Task: estimate the DFT-PBEsol result for LiAsO3 (space group R-3c) (+1% biaxial strain in the (0001) plane) (remark: doubtful).
Answer: directionally averaged hole effective mass (harmonic mean) 1.446 m0

Q: What does PW91 give for Ba3HfTi2O9 (space group Pmm2) (remark: doubtful)?
A: The directionally averaged hole effective mass (harmonic mean) is 1.253 m0.

Task: estimate the DFT-PBEsol result for ScInAlN₃ (space group #8) (biaxial ε_∥ = -2.4%, (001) plane).
Answer: directionally averaged hole effective mass (harmonic mean) 0.955 m0, elastic strain energy 15.83 meV atom⁻¹ and average in-plane stress (tensile positive) -9.758 GPa

Task: estimate the DFT-PBE result for WO3 (space group Pm-3m) (+0.75% biaxial strain in the (110) plane) (remark: doubtful).
Answer: directionally averaged hole effective mass (harmonic mean) 1.898 m0

Q: What does DFT-PBE give for LaPb₂TaO₆ (space group #25) (remark: doubtful)?
A: The directionally averaged hole effective mass (harmonic mean) is 1.017 m0.

Q: What does DFT-r2SCAN give for K₂BiAsSnS₆ (space group #143) (biaxial ε_∥ = +1%, (0001) plane)?
A: The directionally averaged hole effective mass (harmonic mean) is 1.115 m0, the elastic strain energy is 1.462 meV atom⁻¹ and the average in-plane stress (tensile positive) is 0.914 GPa.

Task: estimate the DFT-PBE result for Cd₅S₂Se₂Te (space group #119) (remark: doubtful).
Answer: directionally averaged hole effective mass (harmonic mean) 0.179 m0

Task: estimate the DFT-PBE result for CuCd₂GaS₄ (space group #121).
Answer: directionally averaged hole effective mass (harmonic mean) 0.382 m0, Voigt–Reuss–Hill shear modulus 23.81 GPa, VRH Young's modulus 63.33 GPa, c11 79.36 GPa and c12 50.89 GPa

Q: What does revPBE give for Rb₂Mg₈YLuSb₈ (space group #12) (biaxially strained by +2% in the (001) plane, cell otherwise fixed)?
A: The directionally averaged hole effective mass (harmonic mean) is 0.204 m0.

Task: estimate the DFT-PBE result for LuScGaN₃ (space group #107) (remark: doubtful: the gap is so narrow that the bands may be inverted).
Answer: directionally averaged hole effective mass (harmonic mean) 0.300 m0

Task: estimate the DFT-PBE result for AgAuS (space group #63) (remark: doubtful: it relaxed to a cell whose proportions differ from the given one's by over 8%).
Answer: directionally averaged hole effective mass (harmonic mean) 0.223 m0

Q: What does GLLB-SC give for H2S (space group P42nm) (remark: doubtful)?
A: The directionally averaged hole effective mass (harmonic mean) is 1.908 m0.

Task: estimate the DFT-PBEsol result for an isolated sheet of antimony(III) selenide (Sb₂Se₃).
Answer: directionally averaged hole effective mass (harmonic mean) 0.538 m0

Q: What does DFT-PBE give for tantalum(V) oxide (Ta₂O₅) (space group #65) (biaxial ε_∥ = +1%, (100) plane)?
A: The directionally averaged hole effective mass (harmonic mean) is 2.291 m0, the elastic strain energy is 3.884 meV atom⁻¹ and the average in-plane stress (tensile positive) is 4.585 GPa.

Task: estimate the DFT-PBEsol result for Cu₂InAlO₄ (space group #12) (remark: doubtful).
Answer: directionally averaged hole effective mass (harmonic mean) 2.833 m0

Task: estimate the DFT (LDA) result for CdI2-type magnesium iodide (biaxial ε_∥ = +2%, (0001) plane).
Answer: directionally averaged hole effective mass (harmonic mean) 0.495 m0, elastic strain energy 4.705 meV atom⁻¹ and average in-plane stress (tensile positive) 1.154 GPa

Task: estimate the revTPSS result for cubic perovskite lead zirconium oxide (remark: doubtful).
Answer: directionally averaged hole effective mass (harmonic mean) 0.453 m0

Q: What does r²SCAN+D3(BJ) give for Mo₄Se₇Te (space group #8) (under uniaxial strain of +2% in the [001] direction, other dimensions fixed)?
A: The directionally averaged hole effective mass (harmonic mean) is 0.943 m0, the elastic strain energy is 4.196 meV atom⁻¹ and the uniaxial stress (tension positive) is 3.308 GPa.

Q: What does DFT-PBEsol give for In₂GaAlS₆ (space group #146)?
A: The directionally averaged hole effective mass (harmonic mean) is 0.640 m0.

Task: estimate the DFT-PBEsol result for KLiTaNbS₆ (space group #146).
Answer: directionally averaged hole effective mass (harmonic mean) 1.020 m0

Task: estimate the DFT (LDA) result for Sn4TeS3Se4 (space group P3m1).
Answer: directionally averaged hole effective mass (harmonic mean) 0.607 m0

Q: What does DFT (LDA) give for CaAg₂GeO₄ (space group #121) (uniaxial strain ∥ [100]: +2.4%)?
A: The directionally averaged hole effective mass (harmonic mean) is 0.762 m0, the elastic strain energy is 0.906 meV atom⁻¹ and the uniaxial stress (tension positive) is 0.871 GPa.

Q: What does GLLB-SC give for titania (TiO₂) (space group #180) (remark: doubtful)?
A: The directionally averaged hole effective mass (harmonic mean) is 2.426 m0.
In experiments on TiO2 (anatase, I41/amd), the hole mass is 0.8 m_e (298 K).

Task: estimate the DFT-PBEsol result for Ta₃VS₁₀ (space group #6).
Answer: directionally averaged hole effective mass (harmonic mean) 1.538 m0